First-principles data

* P–O scission by HF2⁻(aq) in PO(OH)2-OPO(OH)2 (PSG cluster model), associative pathway, 3 additional explicit waters, etchant concentration 1 mol/L: ωB97M-V/SMD//B3LYP-D4 (remark: this method missed its lab check) electronic energy of the first intermediate relative to the separated reactants (adduct) -62.4 kJ/mol